First-principles data

Task: estimate the r2SCAN+rVV10//rev-vdW-DF2 result for Mo(CO) on Mo/N-terminated β-Mo₂N(001) (remark: the same calculation in rev-vdW-DF2 missed its lab check).
Answer: formation energy relative to Mo(s), CH₄(g), H₂O(g) and H₂(g) 2.88 eV

Task: estimate the r2SCAN+rVV10//rev-vdW-DF2 result for atomic oxygen adsorbed on ruthenium (0001) with C₂H₅ preadsorbed at 2.9 per nm² (lateral cell area: 1.02 nm²) (remark: the same calculation in rev-vdW-DF2 missed its lab check on clean surfaces; the search may have missed a lower arrangement of the layer).
Answer: E_form using H₂O gas and H₂ gas as references -0.65 eV and weakening of adsorption relative to the clean surface (positive if weaker) 0.07 eV

Q: What does r2SCAN+rVV10//rev-vdW-DF2 give for PF₂(ads) on NiAl(110) with Al/Ni termination (remark: the same calculation in rev-vdW-DF2 missed its lab check)?
A: The formation energy (gas-phase references: HF, PH₃, H₂) is -1.86 eV.

Q: What does RPBE//rev-vdW-DF2 give for CHCHCO adsorbed on Rh(111) (remark: the same calculation in rev-vdW-DF2 missed its lab check)?
A: The formation energy (gas-phase references: CH₄, H₂O, H₂) is 4.66 eV.

Q: What does DFT-HSE06 give for Cl_i in a-In-Zn-O (In:Zn = 1:1) (where at net charge -1 it sits as a chloride ion forming a 2.56 Å Cl–Zn bond plus 2.62 Å and 2.80 Å Cl–In bonds, electron chemical potential at the CBM, referred to (1/2)Cl₂) (remark: a learned potential made the glass; not checked against measurements; one site in one model; includes a lasting rearrangement of the glass)?
A: The charged-state formation energy (q = -1) is -0.18 eV.

Q: What does HSE06 (relaxed in HSE06) give for one N atom replacing one O atom in a-InGaZnO₄ cooled at a rate of 3 K ps⁻¹ (O position with first-shell In at 2.06, 2.09, 2.10 Å in the undefected host, EF at the CB minimum, (1/2)N₂ and (1/2)O₂ as energy references) (remark: a learned potential made the glass; not checked against measurements, and a related check on crystals missed; one site in one model)?
A: The charged-state formation energy (q = +1) is 5.89 eV, the charged-state formation energy (q = 0) is 4.66 eV and the charged-state formation energy (q = -1) is 4.21 eV.

Task: estimate the HISS result for O interstitial in amorphous Ga₂O₃ (where, in charge state 0, a peroxide bond joins an O with 1.93 and 2.05 Å bonds to Ga and an O with 1.85 and 2.02 Å bonds to Ga, EF at the conduction band bottom, referenced to half the energy of O₂) (remark: a learned potential made the glass; not checked against measurements, and a related check on crystals missed; one site in one model).
Answer: charged-state formation energy (q = 0) 1.15 eV and charged-state formation energy (q = -2) -3.29 eV

Q: What does optB88-vdW//rev-vdW-DF2 give for the C(CH₂CH₃)(O)CCHCHCHCH ring adsorbed on Mo(321) (remark: the same calculation in rev-vdW-DF2 missed its lab check)?
A: The formation energy (gas-phase references: CH₄, H₂O, H₂) is 5.11 eV.